- tetragonal RhIrAl₂ [P4/mmm], fixed RhCoAl₂ cell: r2SCAN+rVV10 density of states N(E) averaged over approximately E_F ± 0.2 eV 0.229 states/eV per atom, ⟨v_F⟩ 4.744 10⁵ m/s
- trigonal Cu₂SnSiO₄ [P3̄m1]: GGA-PBE atomic volume 13 A^3/atom
- PdNi7 [P2/m]: LDA magnetization M 0.6 Bohr magnetons per atom
- tetragonal BaSrZr₂O₆ [P4/mmm]: MACE-MPA-0+D3(BJ) (machine-learned potential) atomic volume 15 A^3/atom
- hexagonal BaLa₃As₃S [P6̄m2]: PBE0 calculated energy band gap 1.9 eV
- Cu2InAlO4 [P-3m1], +0.8% biaxial strain in the (0001) plane: r²SCAN calculated energy band gap 1.0 eV
- NbSSe, nanosheet: GGA-PBEsol (remark: doubtful) E_vac − E_F 5.9 eV
- trigonal vanadium diiodide [P3̄m1]: LDA+U m_h* (harmonic average over directions) 2.015 mₑ, maximum site-projected spin moment 2.713 μ_B
- BiSbSe₃, nanosheet: GGA-PBE heat of formation -0.3 eV/atom
- hexagonal ordered MoS₀.₅Se₁.₅ [P6̄m2]: LDA heat of formation -0.8 eV/atom
- tetragonal Co₂Cu [I4/mcm], at a pressure of 12 GPa: LDA density of states N(E) averaged over approximately E_F ± 0.2 eV 1.149 states/eV per atom, near-E_F spin polarization -70.54 %, maximum site-projected spin moment 1.583 μ_B
- wurtzite AlP [P63mc]: GGA-PBEsol elastic stiffness c33 172.0 GPa, elastic stiffness c44 36.09 GPa